{"formula": "CeFe4As12", "sg": "Im-3", "xc": "DFT-r2SCAN", "maximum local magnetic moment [μB]": 0.69, "magnetisation μ0M [T]": 0.00, "abs(P(EF)) [%]": 100}